Simulation summary

Task: estimate the r2SCAN result for Al4CuPt (space group P4/mmm) (remark: metallic, and in good metals electrons carry most of the heat).
Answer: ratio of bulk to shear moduli (K/G) 2.28, P-wave velocity VP 5.57 km s⁻¹, transverse sound velocity 2.93 km s⁻¹, average elastic wave velocity vm 3.28 km s⁻¹, T_Debye 383 K and minimum lattice contribution to the thermal conductivity 0.98 W/m·K

Q: What does r2SCAN give for HfNiRhGa (space group F-43m) (remark: metallic, and in good metals electrons carry most of the heat)?
A: The ratio of bulk to shear moduli (K/G) is 4.24, the P-wave velocity VP is 4.61 km s⁻¹, the transverse sound velocity is 1.95 km s⁻¹, the average elastic wave velocity vm is 2.21 km s⁻¹, the T_Debye is 269 K and the minimum lattice contribution to the thermal conductivity is 0.79 W/m·K.

Task: estimate the r2SCAN+U result for SrNiTiP3O12 (space group R3).
Answer: ratio of bulk to shear moduli (K/G) 1.03, P-wave velocity VP 5.81 km s⁻¹, transverse sound velocity 3.78 km s⁻¹, average elastic wave velocity vm 4.15 km s⁻¹, T_Debye 532 K and minimum lattice contribution to the thermal conductivity 1.4 W/m·K

Task: estimate the r2SCAN result for In3PtCa3Si2 (space group P-62m) (remark: metallic, and in good metals electrons carry most of the heat).
Answer: ratio of bulk to shear moduli (K/G) 1.51, P-wave velocity VP 4.71 km s⁻¹, transverse sound velocity 2.79 km s⁻¹, average elastic wave velocity vm 3.09 km s⁻¹, T_Debye 326 K and minimum lattice contribution to the thermal conductivity 0.72 W/m·K

Task: estimate the r2SCAN+rVV10 result for Nb2AuTe4 (space group P3m1) (remark: metallic, and in good metals electrons carry most of the heat).
Answer: ratio of bulk to shear moduli (K/G) 2.05, P-wave velocity VP 3.12 km s⁻¹, transverse sound velocity 1.70 km s⁻¹, average elastic wave velocity vm 1.89 km s⁻¹, T_Debye 190 K and minimum lattice contribution to the thermal conductivity 0.41 W/m·K

Task: estimate the r2SCAN result for Ga3Cu2Ba3 (space group C2/m) (remark: metallic, and in good metals electrons carry most of the heat).
Answer: ratio of bulk to shear moduli (K/G) 2.03, P-wave velocity VP 3.15 km s⁻¹, transverse sound velocity 1.72 km s⁻¹, average elastic wave velocity vm 1.92 km s⁻¹, T_Debye 187 K and minimum lattice contribution to the thermal conductivity 0.39 W/m·K

Task: estimate the r2SCAN result for Zn3Ag2Y (space group P6/mmm) (remark: metallic, and in good metals electrons carry most of the heat).
Answer: ratio of bulk to shear moduli (K/G) 2.22, P-wave velocity VP 4.43 km s⁻¹, transverse sound velocity 2.35 km s⁻¹, average elastic wave velocity vm 2.63 km s⁻¹, T_Debye 299 K and minimum lattice contribution to the thermal conductivity 0.74 W/m·K

Task: estimate the r2SCAN+rVV10 result for GaSbO3 (space group R-3).
Answer: ratio of bulk to shear moduli (K/G) 1.56, P-wave velocity VP 3.94 km s⁻¹, transverse sound velocity 2.31 km s⁻¹, average elastic wave velocity vm 2.57 km s⁻¹, T_Debye 312 K and minimum lattice contribution to the thermal conductivity 0.80 W/m·K

Q: What does r2SCAN give for W5VNb4 (space group P4/mmm) (remark: metallic, and in good metals electrons carry most of the heat)?
A: The ratio of bulk to shear moduli (K/G) is 3.47, the P-wave velocity VP is 4.98 km s⁻¹, the transverse sound velocity is 2.27 km s⁻¹, the average elastic wave velocity vm is 2.56 km s⁻¹, the T_Debye is 301 K and the minimum lattice contribution to the thermal conductivity is 0.82 W/m·K.

Q: What does r2SCAN give for GdFrO2 (space group P63/mmc)?
A: The ratio of bulk to shear moduli (K/G) is 2.08, the P-wave velocity VP is 3.94 km s⁻¹, the transverse sound velocity is 2.13 km s⁻¹, the average elastic wave velocity vm is 2.38 km s⁻¹, the T_Debye is 262 K and the minimum lattice contribution to the thermal conductivity is 0.62 W/m·K.

Task: estimate the r2SCAN result for Ga3Zr4 (space group P6/mmm) (remark: metallic, and in good metals electrons carry most of the heat).
Answer: ratio of bulk to shear moduli (K/G) 1.31, P-wave velocity VP 5.73 km s⁻¹, transverse sound velocity 3.53 km s⁻¹, average elastic wave velocity vm 3.89 km s⁻¹, T_Debye 434 K and minimum lattice contribution to the thermal conductivity 1.0 W/m·K

Task: estimate the r2SCAN+rVV10 result for GaScTe3 (space group Pnma).
Answer: ratio of bulk to shear moduli (K/G) 1.68, P-wave velocity VP 3.03 km s⁻¹, transverse sound velocity 1.74 km s⁻¹, average elastic wave velocity vm 1.94 km s⁻¹, T_Debye 182 K and minimum lattice contribution to the thermal conductivity 0.36 W/m·K

Task: estimate the r2SCAN result for Cu13Ge2 (space group P-1) (remark: metallic, and in good metals electrons carry most of the heat).
Answer: ratio of bulk to shear moduli (K/G) 3.30, P-wave velocity VP 4.85 km s⁻¹, transverse sound velocity 2.25 km s⁻¹, average elastic wave velocity vm 2.54 km s⁻¹, T_Debye 330 K and minimum lattice contribution to the thermal conductivity 0.99 W/m·K

Q: What does r2SCAN give for Ba3GeO5 (space group P4/ncc)?
A: The ratio of bulk to shear moduli (K/G) is 1.64, the P-wave velocity VP is 4.35 km s⁻¹, the transverse sound velocity is 2.52 km s⁻¹, the average elastic wave velocity vm is 2.80 km s⁻¹, the T_Debye is 321 K and the minimum lattice contribution to the thermal conductivity is 0.78 W/m·K.

Task: estimate the r2SCAN result for AgYSe2 (space group P-3m1).
Answer: ratio of bulk to shear moduli (K/G) 3.50, P-wave velocity VP 3.71 km s⁻¹, transverse sound velocity 1.69 km s⁻¹, average elastic wave velocity vm 1.90 km s⁻¹, T_Debye 196 K and minimum lattice contribution to the thermal conductivity 0.47 W/m·K

Q: What does r2SCAN give for Ga5Zn3Sr2 (space group P-4m2) (remark: metallic, and in good metals electrons carry most of the heat)?
A: The ratio of bulk to shear moduli (K/G) is 1.95, the P-wave velocity VP is 4.09 km s⁻¹, the transverse sound velocity is 2.26 km s⁻¹, the average elastic wave velocity vm is 2.52 km s⁻¹, the T_Debye is 275 K and the minimum lattice contribution to the thermal conductivity is 0.64 W/m·K.

Q: What does r2SCAN give for Co4ZnAl5 (space group P4/mmm) (remark: metallic, and in good metals electrons carry most of the heat)?
A: The ratio of bulk to shear moduli (K/G) is 1.57, the P-wave velocity VP is 6.86 km s⁻¹, the transverse sound velocity is 4.02 km s⁻¹, the average elastic wave velocity vm is 4.46 km s⁻¹, the T_Debye is 579 K and the minimum lattice contribution to the thermal conductivity is 1.6 W/m·K.

Q: What does r2SCAN give for Pt3La2P (space group Fmmm) (remark: metallic, and in good metals electrons carry most of the heat)?
A: The ratio of bulk to shear moduli (K/G) is 3.93, the P-wave velocity VP is 3.78 km s⁻¹, the transverse sound velocity is 1.65 km s⁻¹, the average elastic wave velocity vm is 1.86 km s⁻¹, the T_Debye is 198 K and the minimum lattice contribution to the thermal conductivity is 0.50 W/m·K.

Q: What does r2SCAN+rVV10 give for Bi5YLa4 (space group I4/m) (remark: metallic, and in good metals electrons carry most of the heat)?
A: The ratio of bulk to shear moduli (K/G) is 1.74, the P-wave velocity VP is 3.48 km s⁻¹, the transverse sound velocity is 1.98 km s⁻¹, the average elastic wave velocity vm is 2.20 km s⁻¹, the T_Debye is 200 K and the minimum lattice contribution to the thermal conductivity is 0.38 W/m·K.

Q: What does r2SCAN give for TiVAl (space group C2/m) (remark: metallic, and in good metals electrons carry most of the heat)?
A: The ratio of bulk to shear moduli (K/G) is 1.69, the P-wave velocity VP is 6.96 km s⁻¹, the transverse sound velocity is 4.00 km s⁻¹, the average elastic wave velocity vm is 4.44 km s⁻¹, the T_Debye is 528 K and the minimum lattice contribution to the thermal conductivity is 1.3 W/m·K.

Task: estimate the r2SCAN result for Nb3Co4B7 (space group Cmcm) (remark: metallic, and in good metals electrons carry most of the heat).
Answer: ratio of bulk to shear moduli (K/G) 1.58, P-wave velocity VP 8.48 km s⁻¹, transverse sound velocity 4.97 km s⁻¹, average elastic wave velocity vm 5.51 km s⁻¹, T_Debye 784 K and minimum lattice contribution to the thermal conductivity 2.3 W/m·K

Task: estimate the r2SCAN result for Zr2HfC3 (space group C2/m) (remark: metallic, and in good metals electrons carry most of the heat).
Answer: ratio of bulk to shear moduli (K/G) 1.32, P-wave velocity VP 7.45 km s⁻¹, transverse sound velocity 4.58 km s⁻¹, average elastic wave velocity vm 5.05 km s⁻¹, T_Debye 641 K and minimum lattice contribution to the thermal conductivity 1.7 W/m·K

Q: What does r2SCAN give for Zn4AuHf5 (space group P4/mmm) (remark: metallic, and in good metals electrons carry most of the heat)?
A: The ratio of bulk to shear moduli (K/G) is 2.94, the P-wave velocity VP is 3.90 km s⁻¹, the transverse sound velocity is 1.89 km s⁻¹, the average elastic wave velocity vm is 2.12 km s⁻¹, the T_Debye is 241 K and the minimum lattice contribution to the thermal conductivity is 0.62 W/m·K.

Task: estimate the r2SCAN result for AgSrGe (space group Imm2) (remark: metallic, and in good metals electrons carry most of the heat).
Answer: ratio of bulk to shear moduli (K/G) 1.64, P-wave velocity VP 3.93 km s⁻¹, transverse sound velocity 2.28 km s⁻¹, average elastic wave velocity vm 2.53 km s⁻¹, T_Debye 261 K and minimum lattice contribution to the thermal conductivity 0.57 W/m·K

Q: What does r2SCAN give for Sr5ZnGa4 (space group P4/mmm) (remark: metallic, and in good metals electrons carry most of the heat)?
A: The ratio of bulk to shear moduli (K/G) is 1.42, the P-wave velocity VP is 3.76 km s⁻¹, the transverse sound velocity is 2.26 km s⁻¹, the average elastic wave velocity vm is 2.50 km s⁻¹, the T_Debye is 242 K and the minimum lattice contribution to the thermal conductivity is 0.49 W/m·K.

Task: estimate the r2SCAN+U result for Ni2BiO4 (space group Fd-3m) (remark: metallic, and in good metals electrons carry most of the heat).
Answer: ratio of bulk to shear moduli (K/G) 5.17, P-wave velocity VP 5.10 km s⁻¹, transverse sound velocity 2.00 km s⁻¹, average elastic wave velocity vm 2.27 km s⁻¹, T_Debye 294 K and minimum lattice contribution to the thermal conductivity 0.96 W/m·K

Q: What does r2SCAN+rVV10 give for BiAu2Te (space group R-3m) (remark: metallic, and in good metals electrons carry most of the heat)?
A: The ratio of bulk to shear moduli (K/G) is 4.82, the P-wave velocity VP is 3.02 km s⁻¹, the transverse sound velocity is 1.22 km s⁻¹, the average elastic wave velocity vm is 1.38 km s⁻¹, the T_Debye is 142 K and the minimum lattice contribution to the thermal conductivity is 0.36 W/m·K.

Q: What does r2SCAN give for BeNa2O2 (space group P21/c)?
A: The ratio of bulk to shear moduli (K/G) is 2.20, the P-wave velocity VP is 6.32 km s⁻¹, the transverse sound velocity is 3.36 km s⁻¹, the average elastic wave velocity vm is 3.76 km s⁻¹, the T_Debye is 493 K and the minimum lattice contribution to the thermal conductivity is 1.4 W/m·K.

Task: estimate the r2SCAN result for HfInCuS3 (space group Cmcm).
Answer: ratio of bulk to shear moduli (K/G) 1.71, P-wave velocity VP 3.59 km s⁻¹, transverse sound velocity 2.06 km s⁻¹, average elastic wave velocity vm 2.29 km s⁻¹, T_Debye 247 K and minimum lattice contribution to the thermal conductivity 0.56 W/m·K

Task: estimate the r2SCAN result for SnZr4SiC2 (space group P-6m2) (remark: metallic, and in good metals electrons carry most of the heat).
Answer: ratio of bulk to shear moduli (K/G) 1.57, P-wave velocity VP 6.48 km s⁻¹, transverse sound velocity 3.81 km s⁻¹, average elastic wave velocity vm 4.22 km s⁻¹, T_Debye 487 K and minimum lattice contribution to the thermal conductivity 1.2 W/m·K

Task: estimate the r2SCAN+U result for Bi4CoFe3O12 (space group P1).
Answer: ratio of bulk to shear moduli (K/G) 2.46, P-wave velocity VP 4.53 km s⁻¹, transverse sound velocity 2.32 km s⁻¹, average elastic wave velocity vm 2.60 km s⁻¹, T_Debye 334 K and minimum lattice contribution to the thermal conductivity 0.95 W/m·K

Q: What does r2SCAN give for Sn4Au2Pd (space group C2/m) (remark: metallic, and in good metals electrons carry most of the heat)?
A: The ratio of bulk to shear moduli (K/G) is 2.90, the P-wave velocity VP is 3.42 km s⁻¹, the transverse sound velocity is 1.66 km s⁻¹, the average elastic wave velocity vm is 1.87 km s⁻¹, the T_Debye is 195 K and the minimum lattice contribution to the thermal conductivity is 0.46 W/m·K.